Simulation summary

r2SCAN+rVV10 predicts that a free-standing cubic (P4̄3m) HfO₂(111) slab with 5 cation layers (in-plane lattice relaxed, with areas as cut, bare, held to its symmetry) (remark: not checked against measurements; keeps its phase only while its symmetry is held) has a mean M–(μ_3-O) bond distance on the face with the higher vacuum energy level of 2.17 Å, a Bader charge averaged over O atoms bound to 3 cations on the face of higher vacuum level of -1.34 e, a mean M–(μ_4-O) bond distance on the face with the higher vacuum energy level of 2.17 Å and a Bader charge averaged over O atoms bound to 4 cations on the face of higher vacuum level of -1.34 e. r2SCAN+rVV10 gives a free-standing (111) slab of cubic (Fm-3m) ZrO₂ with 2 cation layers (bare slab, symmetry preserved) (remark: not checked against measurements; keeps its phase only while its symmetry is held) an average bond length d_avg of surface O coordinated to 3 metal atoms of 2.22 Å, a mean QTAIM charge of surface O with 3 nearest-neighbour cations of -1.35 e, an average bond length d_avg of surface O coordinated to 4 metal atoms of 2.18 Å and a mean QTAIM charge of surface O with 4 nearest-neighbour cations of -1.33 e. r2SCAN+rVV10 predicts that a free-standing (1̄11) slab of monoclinic (P21/c) Hf₀.₅Zr₀.₅O₂ with 3 cation layers (alternating Hf/Zr layers, 4 substitution(s) of 2 F for one O per 44 Å² cell on each side) (remark: not checked against measurements) has an average bond length d_avg of surface O coordinated to 3 metal atoms of 2.07 Å, a mean QTAIM charge of surface O with 3 nearest-neighbour cations of -1.25 e, an average bond length d_avg of surface O coordinated to 4 metal atoms of 2.19 Å and a mean QTAIM charge of surface O with 4 nearest-neighbour cations of -1.32 e.